LAK on r2SCAN geometries gives In2O3 (Ia-3) with Bi on 1.56% of the In sites (4.8×10²⁰ cm⁻³) (periodic array of neutral dopants, site beside 6 O, at the undoped r2SCAN lattice, site symmetry -3, no spin-orbit coupling) (remark: not checked against measurements; another form is close in energy, and other methods may prefer it) a calculated occupied–unoccupied gap of the doped cell on the sampled k-grid of 1.139 eV.

TASK on r2SCAN geometries gives AlSb:Sn (F-43m, N_Sn = 5.4×10²⁰ cm⁻³, 3.12% of Al sites) (non-SOC calculation, ordered array of charge-neutral dopants, undoped r2SCAN+rVV10 cell parameters) (remark: not checked against measurements; a negative gap means that bands overlap) a calculated occupied–unoccupied gap of the doped cell on the sampled k-grid of -0.146 eV.